Calculated properties

compound & symmetry & system & functional & remark & result \\
\hline
O-covered Mo(110) (0.50 ML, threefold sites, 2×1) & - & C atom (in C11H19O2; bonded to 4 C; one of 2 alike) of reacted 2,2,6,6-tetramethyl-3,5-heptanedione (enol) (split into C11H19O2 (on Mo) and H (on O)), coverage 0.55 per nm² & r²SCAN ΔSCF on r²SCAN+rVV10 geometries & not checked against measurements; other products may be lower & core-level C 1s binding-energy shift (relative to C bonded to 4 C in gaseous Hthd, a mean over 2 such atoms, after adding the adsorbate-free surface's work function) -0.27 eV; initial-state part of the C 1s shift (relative to C bonded to 4 C in gaseous Hthd, a mean over 2 such atoms, after adding the adsorbate-free surface's work function) 1.44 eV; final-state (screening) part of the C 1s shift (relative to C bonded to 4 C in gaseous Hthd, a mean over 2 such atoms, after adding the adsorbate-free surface's work function) -1.71 eV \\
cubic NiSi2 & Fm-3m, #225 & interstitial Nb (Nb_i) diffusion & DFT-r2SCAN & - & QTAIM charge of Nb in the ground-state configuration 0.72 e; m_Nb, lowest-energy state 0 μB; relaxation volume in the lowest-energy state 17.7 Å3; shortest Nb–Si interatomic distance in the most stable configuration 2.50 Å; shortest Nb–Ni interatomic distance in the most stable configuration 2.80 Å \\
a single Bi adatom on Cu(110) & - & - & r²SCAN+rVV10 & - & d_TS(ad–Cu), shortest, lowest-barrier hop 2.52 Å; z_TS − z_top(clean) for the lowest-barrier hop 1.53 Å; Bader charge in the transition state (TS) of the easiest hop 0.08 e; unsigned Hirshfeld spin moment of the adatom in the transition state for the easiest hop 0.00 μB \\
monoclinic As2Se3 & - & Nb_As, on the 4e site with 3 Se neighbours at a mean 2.43 Å & r²SCAN+rVV10 & the spin is unsure & local magnetic moment on the Nb atom in charge state 0, within its PAW sphere 1.23 μB; local magnetic moment on the Nb atom in charge state -1, within its PAW sphere 0.18 μB \\
amorphous In-Zn-O with In:Zn = 1:5 & - & O atom (bonded to 1 In and 4 Zn; to 4 Zn without the defect; 3.75 Å from the defect) at an O vacancy holding two H (charge +2; as one H on metal and a hydroxyl; the missing O was bonded to 2 In and 2 Zn; nearest metals Zn at 1.8 Å, In at 2.4 Å, In at 2.4 Å, Zn at 2.8 Å and Zn at 3.6 Å) & DFT-r2SCAN & such values missed their lab check; a learned potential made the glass & ¹⁷O C_Q 2.72 MHz; η_Q 0.23 \\
SiHCl2 adsorbed on Si-terminated PtSi(011) (axes b < a < c) precovered with 17.7 Pt per nm² & - & 1.58 nm² cell & rev-vdW-DF2 & this method missed its lab check on clean surfaces; an adsorbed state may be short-lived & ΔE_form with HCl, SiH4 and H2 gases as the energy reference -3.12 eV; change in E_ads with respect to the pristine surface (positive = less strongly bound) -0.50 eV \\
reaction TiCpCl* → TiCl* + (Cp)* on Si/Ti-terminated Ti5Si3(0001) & - & - & optB88-vdW//rev-vdW-DF2 & the same calculation in rev-vdW-DF2 missed its lab check; the program warned about an electronic state; the saddle has no imaginary mode on a rigid slab & E_TS − E_IS, with the adsorbed reactant as initial state 0.78 eV \\
amorphous Ga-Zn oxide (Ga:Zn = 5:1) & - & O atom (bonded to 3 Ga and 1 Zn; 3.47 Å from the defect) at interstitial H (charge -1; as H on metal; nearest metals Zn at 1.7 Å, Ga at 1.7 Å, Zn at 2.5 Å, Ga at 2.9 Å and Ga at 3.1 Å) & DFT-r2SCAN & such values missed their lab check; a learned potential made the glass; usually not the lowest form at this charge & ¹⁷O C_Q 3.46 MHz; η_Q 0.73 \\
amorphous In-Ga-Zn-O (In:Ga:Zn = 1:3:6) & - & O atom (bonded to 1 In, 1 Ga and 1 Zn at 1.84 to 2.10 Å), defect-free, quenched sample 7 & HSE06 on r²SCAN geometries & such values missed their lab check; a learned potential made the glass & ¹⁷O C_Q 4.95 MHz \\
cubic HfC & Fm-3m, #225 & interstitial Rh (Rh_i) diffusion & optB86b-vdW on r²SCAN geometries & not checked against measurements & 3D migration barrier 1.56 eV; solution energy at the highest saddle point, relative to bulk Rh 8.89 eV; energy cost of the true interstitial over the most stable form, where it replaces a host atom on its site 1.08 eV; migration barrier for purely interstitial diffusion, without occupying a host lattice site 0.48 eV \\
reconstructed hydroxylated tetragonal SrTiO3(001), SrO-terminated, with OH bridging two Sr and lattice OH, after replacing 1.7 OH per nm² by Cl & - & 1.21 nm² cell & r²SCAN+rVV10 & - & back-bond scission count per cell 0 \\
amorphous In-Ga-Zn-O (In:Ga:Zn = 3:1:2) & - & In atom (bonded to 5 O and 1 H; to 6 O without the defect; 2.18 Å from the defect) at interstitial H (charge -1; as H on metal; nearest metals Zn at 1.7 Å, In at 1.9 Å, In at 2.2 Å, In at 2.8 Å and In at 3.2 Å) & DFT-r2SCAN & not checked against measurements; a learned potential made the glass; usually not the lowest form at this charge; without the cell's charged background, about 0.2 eV higher per unit of positive charge; with the core hole its sign may differ & In 1s binding energy shift without final-state effects, relative to the In average in the defect-free film -0.07 eV; initial-state contribution to the In 1s binding energy shift, referenced to the same atom with no defect present 0.22 eV \\